When the etch step *HfBr3 + HBr(g) → *HfBr3-Br + H (on 1 O), where Br is shared with Hf and Hf (HBr splitting its H-Br bond; once the site has reacted with 3 HBr) on clean amorphous HfO$_{2}$ surface (lateral cell area of 1.19 nm²) is calculated with RPBE//r2SCAN+rVV10 (remark: not checked against measurements; a surface atom is also pulled from its site; one patch of a glass that a learned potential made; other bonds change too; the product isn't quite the equation's), the reaction energy from the separated reactants to the product is -1.20 eV.
When the Si-H pair (Si$_{\mathrm{Hf}}$–H$_{\mathrm{i}}$) in ordered Hf$_{0.5}$Zr$_{0.5}$O$_{2}$ in Pc, No. 7 (polar orthorhombic phase, Hf and Zr in alternate (001) planes, charge 0, spin 1/2, about C1 symmetry, nucleus: Hf with 7 O at 2.09 to 2.28 Å, 3.17 Å from the atom with the most spin) is calculated with HSE (remark: this charge is never the stable one; the isotropic part lacks core polarization), the smallest-magnitude principal value of the ¹⁷⁷Hf hyperfine tensor is 4.33 MHz, the intermediate-magnitude principal value of the ¹⁷⁷Hf hyperfine tensor is 4.50 MHz and the largest-magnitude principal value of the ¹⁷⁷Hf hyperfine tensor is 5.99 MHz.
When perovskite BaZrO3 with 1 N for O and 1 F for O in 8 formula units (lowest arrangement found, stress-free, space group Pmm2, pseudocubic axes a ≤ b ≤ c) is calculated with PBEsol on r2SCAN+rVV10 geometries (remark: not checked against measurements; its symmetry isn't settled), the mean Born dynamical charge of fluorine in the a direction is -1.31 e, the mean Born charge of fluorine in the b direction is -1.32 e and the avg. F Born effective charge (BEC, cc component) is -2.91 e.
We ran r2SCAN on r2SCAN+rVV10 geometries on a C atom (in C4H10AlO4; bonded to 3 H and C; one of 2 alike) of the adsorbed product of the step O-AlMe(OiPr)* + O3 → O-Al(OiPr)(OOOMe)* (earlier: AlMe2(OiPr) monomer binds at O-H and loses Me as CH4) on hydroxylated α-Al$_{2}$O$_{3}$(0001) (15.3 bridging OH/nm²) (adsorbate coverage of 0.73 per nm²) (remark: the product may have lower forms) and found that its Bader charge on C in the ground state is 0.03 e, its Bader charge of C with the core hole (hole charge included) is -1.10 e, its number of electrons gained by the adsorbate on core-hole formation from Bader analysis, which overestimates the charge transfer is 0.06 and its highest minus lowest initial-state C 1s core-level shift (CLS) among like atoms is 0.07 eV.
When a Pd atom occupying a Ti lattice site (PdTi) in AlTi$_{2}$N in P6$_{3}$/mmc, No. 194 is calculated with r²SCAN, the Pd Bader charge is -1.68 e, the Pd magnetic moment is 0 μB, the defect relaxation volume is 3.1 Å^3, the shortest Pd-Al interatomic distance is 2.45 Å, the shortest Pd-N interatomic distance is 2.58 Å and the shortest Pd-Ti interatomic distance is 3.02 Å.
When diffusive transport of gallium along the Rh(111)/TiN(111) coincidence interface (TiN terminated by Ti) (16:13 heterointerface supercell, azimuthal angle 13.9°, misfit strain of -0.4% and -0.4% accommodated in TiN) is calculated with GGA-PBEsol (remark: the same calculation in r2SCAN missed its lab check; an idealized interface; metastable, as the host can rebuild around the defect), the migration energy of the substitutional gallium–rhodium vacancy complex along [$\bar{1}$01] is 2.00 eV and the migration energy of the substitutional gallium–rhodium vacancy complex along [1$\bar{2}$1] is 2.00 eV.
When the reaction SiH3CH3* → SiH2CH3* + H* on Ni/Si-terminated NiSi(111) precovered with 1.7 CH2CHCH2 per nm² (1.16 nm² cell) is calculated with RPBE//rev-vdW-DF2, the E$_{a}$,rev (from separately adsorbed products) is 1.34 eV, the transition-state energy referenced to the vapor-phase reactant is 0.44 eV and the transition-state energy relative to that on the clean surface, both referenced to the gas phase is -0.04 eV.
We ran r2SCAN+rVV10 on Ar/1H-WSe$_{2}$ (one Ar atom, pristine free-standing monolayer) (trapped in its well within the hole) (remark: bonds of the sheet break open; new bonds form within the sheet) and found that its d$_{⊥}$ from the sheet midplane is 0.04 Å, its q$_{Bader}$(Ar) is -0.10 e, its minimum guest-to-sheet argon–tungsten distance r$_{min}$ is 2.28 Å, its enlargement of the opening, measured as the mean in-plane movement of the guest's nearest neighbours away from it is 1.64 Å, its max. atomic displacement (sheet) is 1.64 Å and its net magnetic moment is 0.00 μB.
When a C atom (in C5H5Co; bonded to H, 2 C and Co; one of 5 alike) of the adsorbed product of the step CoCp2 → Co(C5H5)* + C5H5* on bare Mo(110) (coverage 0.89 per nm²) is calculated with PBEsol ΔSCF on r2SCAN+rVV10 geometries (remark: not checked against measurements; the product may have lower forms), the XPS chemical shift of C 1s vs. C bonded to 4 H in CH$_{4}$(g) (adsorbate-free surface work function added) is -1.49 eV.
When gaseous B(iPr)3 (name: triisopropylborane) is calculated with ωB97X-D3(BJ), the centre-to-ligand B–C distance is 1.586 Å and the angle subtended at B by two C atoms is 120 °.
We ran PW6B95-D3(BJ)//ωB97X-D3(BJ) on the gas-phase oxidative addition of N$_{2}$H$_{4}$ to NiCl$_{2}$ to form Ni(NH$_{2}$)$_{2}$Cl$_{2}$ (remark: the same calculation in ωB97M-V missed its lab check on activation energies; spin-contaminated) and found that its relative enthalpy of the triplet transition state for step 2 of 2 at 298 K (separated reactants = 0) is 92.7 kJ/mol.
We ran HSE on substitutional Ti on the Se site in freestanding InSe monolayer (remark: the defect holds the carrier little better than the perfect sheet does; the same atoms are lower as another defect; such values missed their lab check) and found that its double donor level (2+/1+) above E$_{v}$ is -0.53 eV, its double donor level (2+/1+) below E$_{c}$ is 2.80 eV and its vacuum-aligned ε(+2/+1) is -6.96 eV.